Computed values

At the HSE06 level, the (100) surface plane of Ag3Te in I4/mmm (10.7 Å thick film) (remark: doubtful: it includes the strain energy of another functional's geometry) shows a surface energy of 0.46 J/m2. At the r2SCAN+rVV10+SOC level, a neutral vacancy on the Ag sublattice (5-fold site) in La2Ag3InAl4 in P-4m2 (relative to the pure elements, supercell of 30 atoms) (remark: doubtful: it includes the strain energy of another functional's geometry) shows a formation energy of 0.91 eV. According to revTPSS, the (100) surface of K2TlVSe4 in I-42m (7.8 Å film) has an electron affinity of 4.00 eV. At the PBEsol level, a neutral vacancy on the Si sublattice (site 3 of 3) in La2Rh3GaSi4 in P-4m2 (relative to the pure elements, supercell of 30 atoms) shows a formation energy of 2.42 eV. At the PET-OMat-S (machine-learned potential) level, a neutral Zn-on-Te antisite defect (next to 4 Zn) in HgZn3STe3 in P3m1 (relative to the pure elements, supercell of 32 atoms) shows a formation energy of 2.93 eV. At the LDA level, Ge2TeSe2S4 in C2/m shows a density of states within about 0.4 eV of the Fermi level of 0.146 states/eV per atom. According to HSE06, a neutral vacancy on the Ca sublattice (10-fold site) in SrCa3Rh in P-1 (30 atoms per supercell) has a density of states within about 0.4 eV of the Fermi level of 0.566 states/eV per atom. At the r2SCAN level, the (010) surface plane of Sr2GaSbP in P21/m (6.6 Å thick film) shows a density of states within about 0.2 eV of the Fermi level of 0.371 states/eV per atom.